Simulation summary

eveite (Mn₂(AsO₄)(OH)) was studied in r2SCAN+U, where its distance to the next valence band of its spin equals 0.00 eV.
Within r2SCAN+U, tetragonal HfTaVO₆ [No. 102] is found to have a distance to the next valence band of its spin of 0.00 eV.
triclinic Na₃FePd₂O₆ [No. 2] was studied in r2SCAN+U, where its distance to the next valence band of its spin equals 0.15 eV.
monoclinic La₃Al₂VO₉ [No. 12] was studied in r2SCAN+U, where its distance to the next valence band of its spin equals 0.00 eV.
monoclinic RbO₃ [No. 14] was studied in r2SCAN, where its distance to the next valence band of its spin equals 0.00 eV.
Within r2SCAN+rVV10, Cs3Nb2Br9 [P63/mmc] is found to have a distance to the next valence band of its spin of 0.00 eV.
Within r2SCAN, orthorhombic SrAg₂PuF₈ [No. 47] is found to have a distance to the next valence band of its spin of 0.00 eV.
Within r2SCAN+rVV10, monoclinic Rb₃TlU₂Te₆ [No. 12] is found to have a distance to the next valence band of its spin of 0.05 eV.
Within r2SCAN, monoclinic KCoHfSe₃ [No. 11] is found to have a distance to the next valence band of its spin of 0.29 eV.
Within r2SCAN, monoclinic CaPu₂B₁₀O₁₉ [No. 5] is found to have a distance to the next valence band of its spin of 0.01 eV and a distance to the valence top of the other spin of 2.76 eV.
orthorhombic Rb₄LiPu₃O₁₂ [No. 42] was studied in r2SCAN, where its distance to the next valence band of its spin equals 0.18 eV.
monoclinic C₄H₁₀Cl₂CuN₂O₄ [No. 15] was studied in r2SCAN+rVV10, where its distance to the next valence band of its spin equals 0.01 eV.
rhombohedral KOsCl₆ [No. 148] was studied in r2SCAN+rVV10, where its distance to the next valence band of its spin equals 0.00 eV.
Within r2SCAN+U, orthorhombic Ca₃Cr₂O₇ [No. 36] is found to have a distance to the next valence band of its spin of 0.00 eV.
rhombohedral RbPuF₆ [No. 148] was studied in r2SCAN, where its distance to the next valence band of its spin equals 0.00 eV and its distance to the valence top of the other spin equals 1.43 eV.
Within r2SCAN+rVV10, MnAl2Te4 [I-42m] is found to have a distance to the next valence band of its spin of 0.01 eV.